Simulation summary

[r2SCAN+rVV10] monoclinic Y2GeTe4 in Cm: energy of formation = -1.20 eV/atom